First-principles data

NiSe2 (nickel diselenide) [P-3m1], ultrathin sheet, layer count 5; rVV10; energy of cleavage 0.72 J/m²